- H-terminated Si(110) (one H per surface Si atom), etch step (*Si)(*SiH)2SiI + I2(g) → (*Si)(*SiH)SiI2 + *SiHI (I2 breaking the Si-Si chain bond), in-plane cell area of 1.25 nm²: HSE06-D3(BJ)//r2SCAN+rVV10 with a ωB97M-V cluster correction (remark: r2SCAN+rVV10 missed its lab check on barriers; a lower path may exist) E(TS) − E(adsorbed reactants) 2.29 eV, transition-state energy relative to the separated reactants 1.88 eV, ΔE‡_rev 0.74 eV
- La2O3 glass, reaction La-O + NH3 → La-NH2 + H-O of one molecule with one La-O bond, one typical site: 2.36 Å bond, attacked La with 6 O neighbors, leaving O with 4 La neighbors, angles to the bond 100°, 120° and 133°: PBE0-D3(BJ) on r2SCAN+rVV10 geometries (remark: barely checked against measurements; a learned potential made the glass; other bonds change too; probably about 0.2 eV too low, to judge by coupled cluster on molecules; the search is unsure in glasses with a metal; includes the molecule's move from another atom, where it may react more easily; the attacked bond doesn't fully break; a higher saddle may lie on the way) barrier to reaction from the molecule's energetically most favourable state beside the bond 0.96 eV